| Compound | Symmetry | Case | Functional | Result |
|---|---|---|---|---|
| Sc3AlN4 | Pmmm | +0.75% biaxial strain in the (100) plane | r²SCAN | distance from nitrogen to the furthest atom in its first coordination sphere 2.280 angstrom; out-of-plane strain normal to (100) -0.305 % |
| Th2N2BrCl | P21/m | +3% (001) biaxial strain, out-of-plane dimension fixed | GGA-PBEsol | strain energy per atom 18.01 meV per atom; mean in-plane stress σ_∥ (positive = tensile) 4.446 GPa |